Calculated properties

Compound	Symmetry	System	Method	Remark	Result
slab of GaN(0001) passivated with NH2 on ¾ of its uppermost Ga atoms and NH3 on the remaining ¼	-	etch step *Ga + *NH2 + HI(g) → *Ga-I + NH3(g) (HI turning NH2 into NH3), surface area of 1.05 nm² per cell	transition-state theory on rev-vdW-DF2//r²SCAN+rVV10	not checked against measurements; a higher saddle may lie on the way; the polar slab has an unscreened field; the saddle covers only a later part of the step; the saddle may be that of another motion	log10 of the rate of crossing the barrier in s⁻¹ (from the gas at 1 Torr, per free site, 25 °C) -2.3; log10 of the rate of crossing the barrier in s⁻¹ (from the gas at 1 Torr, per free site, 250 °C) -0.9; log10 of the rate of crossing the barrier in s⁻¹ (from the gas at 1 Torr, per free site, 600 °C) -0.2; log10 of the rate constant of crossing the barrier in s⁻¹ (from the start of the path, 25 °C) -5.5; log10 of the rate constant of crossing the barrier in s⁻¹ (from the start of the path, 250 °C) 2.0; log10 of the rate constant of crossing the barrier in s⁻¹ (from the start of the path, 600 °C) 6.0
alpha-cristobalite SiO2 (101) surface carrying 4.9 × 10¹⁴ single silanols/cm²	-	those unreacted O-H bonds that were held in place (4 per cell) around the step Hf-O-H* + GaMe3 → Hf-O-GaMe2* + CH4 (earlier: HfCl4 binds at O-H and loses Cl as HCl, then H2O replaces the grafted group's Cl with OH, releasing HCl (three times)), in-plane cell area of 1.6 nm²	finite-field PBEsol	not checked against measurements; the product may have lower forms; each bond is taken as a local mode	summed infrared intensity of their stretches (after the step, field normal to the surface) 32 km/mol
initially bare Rh(100), after adsorbing 10.5 Cl per nm²	-	1.15 nm² cell	rev-vdW-DF2//r²SCAN+rVV10	r2SCAN+rVV10 missed its lab check on level shifts; r2SCAN+rVV10's magnetism here may be an artefact	work function 5.60 eV; change in work function from the unmodified surface 0.22 eV
β-gallia	-	N-vacancy pair (N_O–V_O), at O sites with 3 Ga neighbors (average 1.91 Å) and 4 Ga neighbors (average 2.01 Å), spin moment 0 μB in the +1 charge state and 1 μB in the 0 charge state, with the +1 charge state in a metastable structure	HISS	one charge is never the lowest (negative U); one vibration describes it poorly; the host also self-traps holes; such barriers missed their lab check, and real ones can be far lower	classical capture barrier from the configuration-coordinate curves (hole capture at charge 0) 1.36 eV
surface reaction CH3CH2I_ads → CH3CHI_ads + H_ads on Ir(111) with 7.8 × 10¹⁴ cm⁻² of preadsorbed CO	-	in-plane cell area 1.03 nm²	rev-vdW-DF2	not checked against measurements; the layer rearranges into a higher form than its reference, and a lower one may exist; an adsorbed state may be short-lived	reaction energy (each species adsorbed separately) 0.37 eV
polar o-phase of Hf0.5Zr0.5O2 (Pca2₁)	-	-3% biaxial strain relative to the polar phase's (101) plane, lowest-energy orientation for this phase, one Hf16Zr16O64 SQS cell	r²SCAN+rVV10	not checked against measurements	energy relative to the polar Pca21 film 0.0 meV per formula unit
wurtzite ZnO alloyed with Co at 4.17% of the cation sites	-	fully relaxed, single Zn46Co2O48 SQS	hybrid DFT (HSE06)	not checked against measurements	static permittivity perpendicular to c (at fixed strain) 8.10; static permittivity along c (at fixed strain) 9.01
rutile TiO2	P42/mnm	Mo on Ti's site, net spin 0 μB at charge +2 and 1 μB at charge +1	HISS	depends on the cell's size; such barriers missed their lab check, and real ones can be far lower	Marcus capture barrier (electron capture at charge +2) 0.06 eV